Computed values

Formula & Case & Method & Result \\
\hline
bare (001)-oriented monoclinic ZrO$_2$ surface & ordered monolayer of the phosphonic acid C4H11O3P (R-PO(OH)2 → RPO3H* + H*, R = butyl, H* on a surface anion), 3.73 × 10¹⁴ molecules/cm², 1 per cell & rev-vdW-DF2 & gauche defect count of the molecular tails 0 per cell; number of adsorbate–surface bonds averaged over the molecules 3 per molecule; average O–Zr bond length (molecule–surface) 2.27 Å \\
bare Al(111) & ordered monolayer of the alkyne C14H26 (R-C≡CH → RCC* + ½ H2, R = dodecyl), 3.63 molecules per nm², 1 per cell & rev-vdW-DF2 & gauche defect count of the molecular tails 0 per cell; number of adsorbate–surface bonds averaged over the molecules 2 per molecule; average C–Al bond length (molecule–surface) 2.17 Å \\